With r²SCAN, we obtain for the (10-1) facet of Pb2NaIO6 (space group No. 14) (outermost layer O, subsurface O and O) a surface formation energy of 0.5 J m-2.
Calculations on the (111) facet of PtMn3 (space group No. 115) (outermost layer PtMn3, subsurface PtMn3) with r²SCAN yield a surface formation energy of 1.7 J m-2.
With r²SCAN, we obtain for the (011) facet of Al2Sr3Si2 (space group No. 71) (outermost layer a half-occupied layer of Sr, subsurface Sr and Si) a surface formation energy of 0.9 J m-2.
Calculations on the (101) facet of MnMo5Ta6 (space group No. 71) (outermost layer a half-occupied layer of MoMn, subsurface 2 Ta) with r²SCAN yield a surface formation energy of 3.0 J m-2.